Simulation summary

| Compound | Space group | Functional | Phonon free energy at 50 K [meV per atom] | Phonon free energy at 100 K [meV per atom] | Phonon free energy at 200 K [meV per atom] | Phonon free energy at 298 K [meV per atom] | Phonon free energy at 600 K [meV per atom] | Phonon free energy at 1000 K [meV per atom] |
|---|---|---|---|---|---|---|---|---|
| MgZn3(CO3)4 | R-3 | DFT (r2SCAN) | 106 | 105 | 98 | 86 | 17 | -122 |
| cubic perovskite LiBaF3 | - | DFT (r2SCAN) | 45 | 43 | 30 | 8 | -101 | -304 |
| GdBi2AuO6 | P2/m | DFT (r2SCAN) | 52 | 49 | 35 | 12 | -95 | -295 |
| pyrite-type PbO2 | - | DFT (r2SCAN) | 54 | 52 | 38 | 17 | -88 | -283 |
| NiO2 | P63mc | r2SCAN+U+rVV10 | 89 | 89 | 84 | 75 | 15 | -117 |
| AgTa2F12 | P-1 | r2SCAN+rVV10 | 52 | 49 | 33 | 8 | -106 | -313 |
| Y3AgO6 | P-1 | DFT (r2SCAN) | 60 | 58 | 49 | 32 | -59 | -235 |
| tetradymite Bi2Te2S | - | r2SCAN+rVV10 | 17 | 9 | -22 | -65 | -240 | -533 |
| Ba(OH)Br·2H2O | P4/nmm | r2SCAN+rVV10 | 175 | 173 | 163 | 147 | 72 | -69 |
| ScSn2 | I41/amd | DFT (r2SCAN) | 23 | 17 | -7 | -43 | -197 | -461 |
| MnScAlS4 | Imma | DFT (r2SCAN) | 43 | 40 | 27 | 4 | -107 | -313 |
| Sr4BiPO | I4mm | r2SCAN+rVV10 | 26 | 20 | -4 | -40 | -192 | -454 |
| ZnMnAl4Se8 | P-4 | r2SCAN+rVV10 | 36 | 32 | 14 | -15 | -145 | -375 |
| BaMn2P2 | I4/mmm | DFT (r2SCAN) | 34 | 31 | 13 | -16 | -145 | -375 |
| Ca5VN5 | Pbcm | DFT (r2SCAN) | 62 | 60 | 52 | 35 | -53 | -227 |
| In2RhS4 | Imma | DFT (r2SCAN) | 37 | 33 | 16 | -11 | -136 | -361 |
| Mg2TiSnO6 | R3 | DFT (r2SCAN) | 73 | 72 | 66 | 53 | -20 | -172 |
| Cs2PaCl6 | Fm-3m | r2SCAN+rVV10 | 20 | 12 | -19 | -61 | -233 | -521 |
| Ca2GaVO6 | P21/c | DFT (r2SCAN) | 64 | 63 | 55 | 39 | -45 | -213 |
| Li4As2O7 | P-1 | DFT (r2SCAN) | 80 | 79 | 72 | 58 | -16 | -168 |
| KO3 | I4/mcm | DFT (r2SCAN) | 57 | 53 | 35 | 8 | -113 | -329 |
| Ta7Co6 | R-3m | DFT (r2SCAN) | 30 | 27 | 8 | -21 | -155 | -392 |
| inverse spinel NiGa2O4 | P4122 | r2SCAN+U | 71 | 70 | 64 | 50 | -27 | -183 |
| C4H9CuNO3 | P21/c | r2SCAN+rVV10 | 217 | 216 | 210 | 201 | 154 | 56 |
| NaBrO2·3H2O | P-1 | r2SCAN+rVV10 | 176 | 174 | 165 | 150 | 76 | -64 |
| Na2CeCdO4 | P2/m | DFT (r2SCAN) | 46 | 44 | 31 | 8 | -100 | -302 |
| PaTiI6 | P-31m | r2SCAN+U+rVV10 | 14 | 4 | -31 | -78 | -266 | -577 |
| trigonal KLiSO4 | - | DFT (r2SCAN) | 85 | 82 | 70 | 52 | -37 | -207 |
| SnSiO3 | R-3 | r2SCAN+rVV10 | 85 | 83 | 76 | 63 | -9 | -157 |
| Co(HSeO3)2·2H2O | P21/c | r2SCAN+U+rVV10 | 154 | 152 | 144 | 130 | 61 | -77 |
| garnet-type Li3Nd3W2O12 | - | DFT (r2SCAN) | 69 | 68 | 59 | 44 | -39 | -204 |
| Ag2PO3F | C2/c | DFT (r2SCAN) | 66 | 61 | 44 | 18 | -97 | -303 |